When rhombohedral TlDyTe2 (R-3m) is calculated with r²SCAN, the maximum directional lattice thermal conductivity at 300 K from the Boltzmann transport equation with r2SCAN is 1.05 W m-1 K-1.

When ZnSnF6 (R-3) is calculated with r²SCAN, the maximum directional lattice thermal conductivity at 300 K from the Boltzmann transport equation with r2SCAN is 6.62 W m-1 K-1.

When defect chalcopyrite CdGa2Te4 is calculated with r²SCAN, the maximum directional lattice thermal conductivity at 300 K from the Boltzmann transport equation with r2SCAN is 4.03 W m-1 K-1.

When monoclinic Ba5Ga6O14 (P2_1/c) (temperature: 300) is calculated with r²SCAN, the maximum directional lattice thermal conductivity at 300 K from the Boltzmann transport equation with r2SCAN is 1.59 W m-1 K-1, the direction-averaged phonon thermal conductivity of the isotopically pure crystal at 300 K from the Boltzmann transport equation with r2SCAN is 1.41 W m-1 K-1, the proportion of heat-carrying phonon scattering due to four-phonon interactions in an r2SCAN BTE calculation at 300 K is 11.8 %, the phonon mean free path at 50% cumulative lattice thermal conductivity at 300 K (BTE, r2SCAN) is 13.4 nm, the κ_L along a at 300 K (BTE, r2SCAN) is 1.55 W m-1 K-1 and the BTE-calculated b-direction phonon thermal conductivity κ_ph at 300 K in r2SCAN is 1.51 W m-1 K-1.